Computed values

We ran DFT-r2SCAN on GaMgBO4 [Imma, #74] and found that its ΔHf is -2.27 eV/atom. When MoV2O8 [P-3m1, #164] is calculated with r2SCAN+D4, the ΔHf is -2.28 eV/atom. We ran DFT-r2SCAN on Nb2N3 [P42/nmc, #137] and found that its ΔHf is -1.11 eV/atom. We ran DFT-HSE06 on RuLiO3 [C2/c, #15] and found that its calculated band gap is 2.29 eV.